First-principles data

| Formula | Space group | Case | Functional | Remark | Result | measured |
|---|---|---|---|---|---|---|
| LiSrAs | Pnma, #62 | (010) surface plane, thickness t = 9.0 Å | PBEsol | - | CBM depth below vacuum 2.09 eV | - |
| Na2AgSbBr6 | R3 | neutral Ag-on-Na antisite (site 2 of 2), 40-atom cell, from the pure elements | LDA | doubtful: it includes the strain energy of another functional's geometry | E_form 2.89 eV | - |
| rutile VO2 | P42/mnm | Si substituting for O, 12.5% Si | HSE06 | doubtful: the cells may differ in a second way, such as a distortion that only some of them made, so their differences needn't come from the stated change | net spin magnetisation per cell 8 μB; max. atomic spin moment m_s 1.689 μB | - |
| Ru3CoNi2 | Cm | - | HSE06 | - | mean density of states in a window of roughly ±0.2 eV centred on E_F 0.601 states/eV per atom | - |
| In₃Ga₄As₇ | P1, #1 | neutral Ga on the In site (site 1 of 3), 28-site supercell, all Δμ = 0 relative to the elemental phases | SevenNet-0 (machine-learned potential) | - | E_form -0.23 eV | - |
| Cs₂SnZn₂Te₄ | C2/m, #12 | (010) surface plane, thickness t = 9.0 Å | r²SCAN | - | γ_surf 0.22 J/m² | - |
| Al₂GeO₅ | Cmcm, #63 | (001) surface plane, thickness t = 9.4 Å | PBEsol+D3 | - | CBM depth below vacuum 4.01 eV | - |
| wurtzite-kesterite copper zinc silicon sulfide | - | B at the Si position, 1 in every 4 substituted | HSE06 | - | calculated largest energy gap near the Fermi level 3.099 eV; calculated gap between the highest occupied and lowest unoccupied levels 0.000 eV | undoped Cu2ZnSiS4 (orthorhombic, wurtzite-derived, Pmn21): band gap 2.94 eV |
| Y₃Pt₂Ni | P4/mmm, #123 | (101) surface plane, thickness t = 13.0 Å | SG4 | doubtful: it includes the strain energy of another functional's geometry | γ_surf 1.56 J/m² | - |
| NiAs-type titanium monoselenide | - | - | WC | - | mean density of states in a window of roughly ±0.2 eV centred on E_F 0.676 states/eV per atom; ⟨v_F⟩ 2.432 10⁵ m/s | - |
| Sr3GeSe4 | Pmn21 | neutral Sr vacancy (site 1 of 2), 32-atom cell | MN15 | - | calculated largest energy gap near the Fermi level 2.856 eV; calculated gap between the highest occupied and lowest unoccupied levels 2.856 eV | - |
| Pd₆AlSn₂ | P-62m, #189 | (10-10) surface plane, thickness t = 6.1 Å | HSE06 | doubtful | E_vac − E_F 4.68 eV | - |
| In6N3PAs2 | Cm | neutral In vacancy (site 6 of 6), 36-atom cell, from the pure elements | PET-MAD-S 1.6 (machine-learned potential) | - | E_form 3.14 eV | - |
| In₂AlP₃ | C2, #5 | Sn at the In position (site 2 of 3), 1 in every 16 substituted | r²SCAN | - | length of lattice vector a 5.769 Å; lattice parameter b 17.25 Å; unit cell dimension c 5.783 Å; average distance from the impurity site to the 4 nearest atoms 2.550 Å; volumetric strain based on volume per atom 0.544 % | - |
| Y₄AgZn | P4/mmm, #123 | (101) surface plane, thickness t = 10.2 Å | r²SCAN+rVV10 | - | E_vac − E_F 3.02 eV | - |
| MgLa6Sn | P4/mmm | - | PET-OMat-S (machine-learned potential) | - | VRH shear modulus G 15.29 GPa; Young's modulus (Voigt–Reuss–Hill average) 39.61 GPa; second-order elastic constant C11 46.27 GPa; second-order elastic constant C12 27.68 GPa; second-order elastic constant C13 25.30 GPa; second-order elastic constant C33 42.15 GPa | - |